## the reaction cyclo[CH2CH2CH2CHCHCH]* → chd* + H* on Rh(100), chd: 1,3-cyclohexadiene
harmonic transition-state theory on optB88-vdW//rev-vdW-DF2 results
remark: the same calculation in rev-vdW-DF2 missed its lab check on barriers
log10 of the forward rate constant in s⁻¹ (200 °C): 9.7
log10 of the forward rate constant in s⁻¹ (300 °C): 10.2
log10 of the forward rate constant in s⁻¹ (400 °C): 10.6
log10 of the backward rate constant in s⁻¹ (300 °C, per site at unit coverages): 6.5

## reaction MoO2(acac)2* + O* → MoO2(acac)* + CH3C(O)2CHC(CH3)O* on Mo(110) precovered with 4.6 O per nm², 1.75 nm² cell, acac: acetylacetonate
harmonic transition-state theory on rev-vdW-DF2 results
remark: this method missed its lab check on clean surfaces' barriers; the barrier may be too high, as the path starts above the reactants' lowest state; the path may rise further; only an estimate, as no saddle converged; may be too fast, as any rise to the separated fragments isn't counted
log10 of the forward rate constant in s⁻¹ (200 °C, per site at unit coverages): -17.4
log10 of the forward rate constant in s⁻¹ (300 °C, per site at unit coverages): -12.0
log10 of the forward rate constant in s⁻¹ (400 °C, per site at unit coverages): -8.2